Computed values

We ran PBE+U on NaVO2 [R-3m] (remark: not the ground state) and found that its net magnetization is 0.50 μB/atom.

When Fe3 Ge2 Mn3 [R-3m, #166] is calculated with r2SCAN+rVV10, the net magnetization is 1.83 μB/atom.

When D022 VPd3 (on the lattice of TaPd3) is calculated with WC, the net magnetization is 0.16 μB/atom.

When Ba4VO6 [R-3c] is calculated with r2SCAN, the net magnetization is 0.09 μB/atom.